According to harmonic transition-state theory on rev-vdW-DF2, Ru(C6H6)(chd)* → Ru(cyclo[CCHCHCHCHCH])(chd)* + H* on Ru(0001) with 1.3 C6H6/nm² preadsorbed (1.59 nm² cell, chd: 1,3-cyclohexadiene) (remark: this method missed its lab check on clean surfaces' barriers; an adsorbate's ring lies on the surface, and has nearly left its metal; the barrier may be too high, as the path starts above the reactants' lowest state) has a log10 of the backward rate constant in s⁻¹ (300 °C, per site at unit coverages) of -13.6. At the harmonic transition-state theory on RPBE//rev-vdW-DF2 level, the reaction Si2H6* → 2 SiH3* on Rh(111) precovered with 2.5 Me-amd per nm² (1.57 nm² cell, Me-amd: N,N'-dimethylacetamidinate) (remark: a bond is so stretched that an adsorbate may be little more than its pieces; the path may rise further; only an estimate, as no saddle converged; further bonds break past the saddle) shows a log10 of the backward rate constant in s⁻¹ (300 °C, per site at unit coverages) of -16.1. At the harmonic transition-state theory on rev-vdW-DF2 level, the bond-breaking step O3* → O2* + oxygen adatom on iridium (111) with a preadsorbed PF3 density of 2.9 nm⁻² (surface cell area 1.03 nm²) (remark: this method missed its lab check on clean surfaces' barriers; no saddle, as the path falls straight to the products) shows a log10 of the backward rate constant in s⁻¹ (300 °C, per site at unit coverages) of -4.7 and a log10 of the reaction probability per collision from the gas (300 °C, if the layer doesn't block it) of 0.0. According to harmonic transition-state theory on rev-vdW-DF2, SiH4(ads) → SiH3(ads) + H(ads) on Mo(321) at a Si precoverage of 5.4 nm⁻² (surface cell area 1.11 nm²) (remark: this method missed its lab check on clean surfaces' barriers; an adsorbed state may be short-lived) has a log10 of the backward rate constant in s⁻¹ (300 °C, per site at unit coverages) of 4.8.